Calculated properties

PBEsol predicts that a neutral antimony vacancy (V$_{Sb}$) in monoclinic PtPd$_3$Sb (No. 12) (calculated in a cell of 30 atoms) has a density of electronic states g(E) within roughly 0.4 eV on either side of the Fermi level of 0.824 states/eV per atom.
r2SCAN gives neutral antisite strontium on the lanthanum sublattice (Sr$_{La}$) (next to 1 La, 12 Rh and 3 Sr) in rhombohedral SrLa$_3$Rh$_8$ (No. 160) (calculated in a cell of 36 atoms) a density of electronic states g(E) within roughly 0.4 eV on either side of the Fermi level of 0.765 states/eV per atom.
r2SCAN+SOC predicts that a selenium-for-ruthenium substitution (Se$_{Ru}$) in cubic RuO$_2$ (ruthenium dioxide) (No. 205) (substituted fraction x = 1/8) has a density of electronic states g(E) within roughly 0.4 eV on either side of the Fermi level of 0.519 states/eV per atom.
MS2 gives orthorhombic Sr$_4$MoWO$_8$ (No. 65) a density of electronic states g(E) within roughly 0.4 eV on either side of the Fermi level of 0.267 states/eV per atom, a spin polarization near the Fermi level of -55.80 % and a highest spin moment of any atom of 1.784 μ_B.
r2SCAN predicts that a neutral magnesium vacancy (V$_{Mg}$) in hexagonal Mg$_3$Y$_3$Au$_2$Al (No. 189) (calculated in a cell of 27 atoms) has a density of electronic states g(E) within roughly 0.4 eV on either side of the Fermi level of 0.596 states/eV per atom.
HISS gives trigonal LaInAl (No. 157) a density of electronic states g(E) within roughly 0.4 eV on either side of the Fermi level of 0.455 states/eV per atom.
PBEsol predicts that a neutral platinum vacancy (V$_{Pt}$) in trigonal Pt$_3$Pd$_3$Ge$_2$Si (No. 143) (calculated in a cell of 27 atoms) has a density of electronic states g(E) within roughly 0.4 eV on either side of the Fermi level of 0.241 states/eV per atom.
r2SCAN gives Y2Ni8InSnAl4 (C2/m) a density of electronic states g(E) within roughly 0.4 eV on either side of the Fermi level of 0.613 states/eV per atom, a modulus of rigidity (Hill average) of 42.47 GPa, a VRH Young's modulus of 110.2 GPa, a maximum zone-centre vibrational frequency of the computational cell of 363.9 cm-1, a ΔH$_{mix}$ relative to YNi$_4$SnAl$_2$ (R$\bar{3}$m) and YNi$_4$InAl$_2$ (R$\bar{3}$m) of 0.425 meV atom⁻¹ and a Poisson's ratio ν$_H$ in the Hill approximation of 0.298.